r2SCAN gives the (110) Ag2Au3Zn3 surface (P4mm) an E_surf of 0.94 J/m2.
r2SCAN predicts that the (100) surface of OsAl (Pm-3m) has an E_surf of 2.92 J/m2.
r2SCAN+rVV10 gives the (01-12) surface of Sr14Sn3As12 (R3) an E_surf of 0.84 J/m2.
r2SCAN predicts that the (20-1) surface of Nd2RhAg (P21/m) has an E_surf of 0.92 J/m2.
r2SCAN+rVV10 gives the (011) surface of ZnAuGaS3 (P1) (remark: perhaps lowered by a distortion) an E_surf of 0.55 J/m2.
r2SCAN gives the (001) surface of Pr2InN (Cmcm) an E_surf of 0.86 J/m2.
r2SCAN+rVV10 predicts that the (110) Ta2Sn surface (I4/mmm) has an E_surf of 1.99 J/m2.
r2SCAN predicts that the (100) Mg3MnRh4 surface (Im-3m) has an E_surf of 1.97 J/m2.
r2SCAN gives the (411) Zr5AlSn2 surface (I4/mcm) an E_surf of 1.70 J/m2.
r2SCAN gives the (01-15) surface of LiNbO3-type ZnSnO3 (R3c) (remark: may be polar) an E_surf of 1.65 J/m2.
r2SCAN gives the (01-15) delafossite LuAgO2 surface (R-3m) an E_surf of 1.08 J/m2.
r2SCAN+rVV10 predicts that the (11-2) surface of Ag3Pb2Cl7 (Cm) has an E_surf of 0.42 J/m2.
r2SCAN+rVV10 predicts that the (10-10) lead(IV) sulfide surface (P-3m1) has an E_surf of 0.25 J/m2.
r2SCAN gives the (10-13) MoFe2 Laves phase surface (P63/mmc) an E_surf of 2.69 J/m2.
r2SCAN gives the (100) VCr8 surface (I4/mmm) an E_surf of 2.45 J/m2.
r2SCAN predicts that the (110) antiperovskite Er3TlC surface has an E_surf of 1.47 J/m2.
r2SCAN gives the (101) Sc3ZrN3 surface (C2/m) an E_surf of 1.75 J/m2.
r2SCAN predicts that the (10-11) surface of Nb4GaC2 (P63/mmc) has an E_surf of 2.48 J/m2.
r2SCAN+rVV10 predicts that the (101) Mg2Cd3Se5 surface (I-4m2) has an E_surf of 0.61 J/m2.
r2SCAN+rVV10 predicts that the (001) surface of Al2GeS (I-42d) has an E_surf of 1.10 J/m2.
r2SCAN+rVV10 gives the (01-12) Bi4In2S9 surface (P-3c1) an E_surf of 0.40 J/m2.
r2SCAN gives the (021) surface of ThRe2Al10 (Cmcm) an E_surf of 1.62 J/m2.
r2SCAN+rVV10 gives the (110) orthorhombic barium iodide surface (Pnma) an E_surf of 0.33 J/m2.
r2SCAN+rVV10 predicts that the (101) CsAsTe2 surface (P21/c) has an E_surf of 0.25 J/m2.
r2SCAN gives the (111) Mg2Si5N8 surface (Cc) (remark: may be polar) an E_surf of 2.30 J/m2.
r2SCAN gives the (100) surface of In2TiO5 (Pnma) an E_surf of 1.01 J/m2.
r2SCAN gives the (001) Zr4Cu2In5 surface (I4/mmm) an E_surf of 0.62 J/m2.
r2SCAN gives the (30-31) PrRh6Ge4 surface (P-6m2) an E_surf of 1.81 J/m2.
r2SCAN predicts that the (10-10) surface of Hf2TaMn3 (P63/mmc) has an E_surf of 2.08 J/m2.
r2SCAN gives the (01-11) Sc2O2Se surface (P-3m1) an E_surf of 0.64 J/m2.
r2SCAN gives the (111) L21 ScPd2Al surface an E_surf of 1.59 J/m2.
r2SCAN gives the (11-1) Ba3Al10TiO20 surface (C2/m) an E_surf of 1.53 J/m2.